When a (0001)-oriented Fe2Al surface (No. 164) (10.2 Å thick film) is calculated with MACE-MPA-0 (machine-learned potential), the γ_surf is 2.6 J m⁻².